Simulation summary

LaYNi2 [Amm2] / r2SCAN / interband part of Im ε(ω) at a photon energy of 0.5 eV 65 / interband part of Im ε(ω) at a photon energy of 0.75 eV 38 / interband part of Im ε(ω) at a photon energy of 1 eV 27 / interband part of Im ε(ω) at a photon energy of 1.25 eV 26 / interband part of Im ε(ω) at a photon energy of 1.5 eV 20 / interband part of Im ε(ω) at a photon energy of 2 eV 20
ScIrPtGa [Pmmm] / r2SCAN / interband part of Im ε(ω) at a photon energy of 3 eV 16 / interband part of Im ε(ω) at a photon energy of 5 eV 12
orthorhombic Ca2Ga3Si [Pmm2] / r2SCAN / interband part of Im ε(ω) at a photon energy of 3 eV 12 / interband part of Im ε(ω) at a photon energy of 5 eV 7.4
trigonal Ac3Al4Si6 [P-3m1] / r2SCAN / interband part of Im ε(ω) at a photon energy of 3 eV 16 / interband part of Im ε(ω) at a photon energy of 5 eV 9.5
Fr2Rh3O4 [Fmmm] / r2SCAN / interband part of Im ε(ω) at a photon energy of 3 eV 0.53 / interband part of Im ε(ω) at a photon energy of 5 eV 1.9
monoclinic Sr2Ca3Pt2 [C2/m] / r2SCAN / interband part of Im ε(ω) at a photon energy of 3 eV 4.5 / interband part of Im ε(ω) at a photon energy of 5 eV 3.5
tetragonal Ba2ZnGa3Ge4 [P-4m2] / r2SCAN / interband part of Im ε(ω) at a photon energy of 0.5 eV 36 / interband part of Im ε(ω) at a photon energy of 0.75 eV 29 / interband part of Im ε(ω) at a photon energy of 1 eV 20 / interband part of Im ε(ω) at a photon energy of 1.25 eV 15 / interband part of Im ε(ω) at a photon energy of 1.5 eV 16 / interband part of Im ε(ω) at a photon energy of 2 eV 24
cubic Mg4As3 [I-43d] / r2SCAN / interband part of Im ε(ω) at a photon energy of 0.5 eV 37 / interband part of Im ε(ω) at a photon energy of 0.75 eV 21 / interband part of Im ε(ω) at a photon energy of 1 eV 15 / interband part of Im ε(ω) at a photon energy of 1.25 eV 5.9 / interband part of Im ε(ω) at a photon energy of 1.5 eV 4.8 / interband part of Im ε(ω) at a photon energy of 2 eV 2.4